First-principles data

amorphous In-Ga oxide (In:Ga = 2:1), In atom (bonded to 5 O and 1 H; to 6 O without the defect; 2.09 Å from the defect) at an O vacancy holding one H (charge +1; as H on metal; the missing O was bonded to 2 In and 1 Ga; nearest metals Ga at 1.9 Å, In at 2.3 Å, In at 2.6 Å, In at 3.2 Å and In at 3.4 Å) / DFT-r2SCAN (remark: such values missed their lab check, which had only other elements; a learned potential made the glass) / quadrupole coupling C_Q of ¹¹⁵In 211 MHz / field-gradient asymmetry η 0.77
CHC(C)N adsorbate on the Co/Si-terminated CoSi2(110) facet / r²SCAN+rVV10//rev-vdW-DF2 (remark: the same calculation in rev-vdW-DF2 missed its lab check) / formation energy (against CH4(g), NH3(g) and H2(g)) 4.40 eV
amorphous Ga-Zn mixed oxide with a molar Ga-to-Zn ratio of 1:2, Zn atom (bonded to 5 O; 3.99 Å from the defect) at an O vacancy (charge 0; the missing O was bonded to 1 Ga and 3 Zn; nearest metals Zn at 1.4 Å, Ga at 1.7 Å, Zn at 1.9 Å, Zn at 2.4 Å and Zn at 3.4 Å) / HSE06 on r²SCAN geometries (remark: such values missed their lab check; a learned potential made the glass) / quadrupole coupling C_Q of ⁶⁷Zn -15.5 MHz
InGaZnO4 (amorphous, low density, 5.24 g/cm³), O atom (bonded to 1 In, 1 Ga and 1 Zn; to 2 In, 1 Ga and 1 Zn without the defect; 2.91 Å from the defect) at interstitial H (charge +1; as a hydroxyl; nearest metals Ga at 2.4 Å, In at 2.6 Å, Zn at 2.7 Å, Ga at 2.9 Å and Zn at 3.4 Å) / LAK on r²SCAN geometries (remark: such values missed their lab check; a learned potential made the glass) / quadrupole coupling C_Q of ¹⁷O 3.79 MHz
Sn–O bond cleavage in SnF3-OSn(OH)3 (a cluster model of SnO2) by HF in aqueous solution, 1 M etchant, 3 more waters treated explicitly, bond from the metal to the incoming group forms first / ωB97M-V/C-PCM//B3LYP-D4 (remark: this method missed its lab check; the metal has fewer neighbors than in many solids, so may react far more easily than its film; the metal may hold too few waters; ωB97M-V's barriers on metals are below measured ones; forms with a further bridge, which can be much lower, were left out) / Gibbs energy barrier at 25 °C (largest rise from the reactants or any minimum reached first) 74.1 kJ/mol / log10 of the Eyring rate per bond in s⁻¹ (25 °C, 1 mol/L of etchant) -0.2
4H-silicon carbide (P63mc), gallium–magnesium defect pair (Ga_Si–Mg_Si), 4H polytype, charge 0, spin 3/2, on the hexagonal site of Si and the quasi-cubic site of Si, about Cs symmetry, nucleus: Si with 4 C at 1.82 to 1.89 Å, 1.82 Å from the atom with the most spin, mean of 2 alike / DD-PBE0 on HSE06 geometries / net spin on the atom (in its Voronoi cell) 0.008 electrons
a Ga vacancy near the interface of SiO2 on the polar faces of GaN, 0.6 Å into the GaN from interface 1, the Ga face, (0001), of GaN against SiO2, at a site bonded to 3 N + 1 O / DFT-HSE06 (remark: one site in one model) / net spin moment (charge state -2) 1 μB / shortest distance across the vacancy, O-N (charge state -2) 2.76 Å / largest Hirshfeld spin of one atom, on N (charge state -2) 0.76 μB
La–Y co-doped polar o-phase HfO2 (Pca2_1) with La on 3.12% and Y on 3.12% of cation sites, compensated by vacancies on 1.56% of O sites, stress-free, Hf30LaYO63 SQS supercell, one configuration / DFT-r2SCAN / mean static permittivity (at fixed strain) 22.1 / static permittivity along the long axis a (at fixed strain) 19.9 / static permittivity along b (at fixed strain) 23.3 / static permittivity along the polar axis c (at fixed strain) 23.2
Ti_3 supported on non-terminated Ge(100) with a p(2×2) buckled-dimer structure, lowest-energy isomer located, incl. any surface reaction / DFT-PBEsol (remark: the same calculation in r2SCAN+rVV10 missed its lab check; an atom lies within the surface; it reacts with the surface, and a lower structure may well be missing) / energy per atom relative to the bulk metal -0.03 eV / binding energy per atom against free atoms (positive if bound) 5.85 eV
quartz (silicon dioxide) (P3221), carbon–carbon defect pair (C_O–C_Si), lowest-energy configuration for each charge state / DD-r²SCAN (remark: not checked against measurements) / lowest principal value of the elastic dipole (positive if it expands the crystal) (charge +2, Fermi level at the valence band top) -19.0 eV / middle principal value of the elastic dipole (positive if it expands the crystal) (charge +2, Fermi level at the valence band top) -5.3 eV / highest principal value of the elastic dipole (positive if it expands the crystal) (charge +2, Fermi level at the valence band top) 6.4 eV
hydroxylated monoclinic HfO2(-111), with 2.3 terminal OH and 2.3 bridging OH per nm², band of the bend of OH bonded to two Hf (the 3rd highest in wavenumber of 4 such; one mode per cell) at the reacting site after the step O-H* + SiCl4 → O-SiCl3* + HCl, 1.3 nm² cell / DFT-PBEsol (remark: such values missed their lab check in r2SCAN+rVV10; the product may have lower forms; less sure, as it couples to atoms that were held) / harmonic wavenumber 939 cm-1
TiAlN2 (I41/amd), bound Ar–vacancy pair, with the vacancy on the Al site,, Ar next to 6 N, 3 Ti and 5 Al, with one Ti shifted from its own site onto an Al site / DFT-r2SCAN / shortest Ar-N distance 2.33 Å / shortest Ar-Ti distance 2.76 Å / shortest Ar-Al distance 2.84 Å / distance of Ar from the nearest ideal Ti site (a vacated one) 0.19 Å
tungsten (W) (Im-3m), (12 5 5) facet, stepped surface with (211) terraces, unreconstructed / r²SCAN+rVV10 on rescaled PBEsol geometries (remark: not checked against measurements; run without spin, though a magnetic state lies lower) / surface energy 4.25 J/m²
wurtzite AlN with Li on 8.33% of the cation sites and Ti on 16.7% of the cation sites, stress-free, one quasi-random Al36Ti8Li4N48 cell, lowest unconstrained path found for polarization reversal in 48 formula units / DFT-PBEsol (remark: not checked against measurements) / switching barrier 63.5 meV per formula unit
zircon-type hafnium orthosilicate, hafnium-site zinc (Zn_Hf), charge -1, spin 1/2, about Cs symmetry, nucleus: Zn with 6 O at 2.06 to 2.26 Å, part of the defect, 2.7 Å from the atom with the most spin / DD-PBE0 on HSE06 geometries (remark: this charge is never the stable one; the isotropic part lacks core polarization) / isotropic ⁶⁷Zn hyperfine coupling a -5.82 MHz / axial ⁶⁷Zn hyperfine coupling b (A∥ = a + 2b) 0.64 MHz
amorphous In-Ga mixed oxide with a molar In-to-Ga ratio of 3:1, Ga atom (bonded to 4 O; 3.50 Å from the defect) at interstitial H (charge -1; as a hydroxyl; nearest metals Ga at 2.3 Å, In at 2.6 Å, In at 2.8 Å, Ga at 3.0 Å and In at 3.3 Å) / DFT-r2SCAN (remark: such values missed their lab check; a learned potential made the glass; the structure isn't a minimum in HSE06; it may ionize in a larger cell; metals trap two of the electrons, and in HSE06 such forms are almost never as stable as charge +1; includes a lasting rearrangement of the glass) / quadrupole coupling C_Q of ⁷¹Ga -11.3 MHz / field-gradient asymmetry η 0.39